Computed values

| crystal | symmetry | method | result |
|---|---|---|---|
| C13H11NO3S | P-1 | r²SCAN+rVV10 | electrons per atom (filled shells, C 2p) 2.8; band centre from the valence band top (filled shells, C 2p) -4.90 eV; electrons per atom (filled shells, H 1s) 0.7; band centre from the valence band top (filled shells, H 1s) -5.71 eV; electrons per atom (filled shells, O 2p) 4.3; band centre from the valence band top (filled shells, O 2p) -4.05 eV |
| lanthanum nickel germanide (La2NiGe2) | C2/m | r2SCAN meta-GGA | electrons per atom (filled shells, Ge 4s) 1.4; band centre from the Fermi level (filled shells, Ge 4s) -8.34 eV; electrons per atom (filled shells, Ge 4p) 2.9; band centre from the Fermi level (filled shells, Ge 4p) -2.31 eV |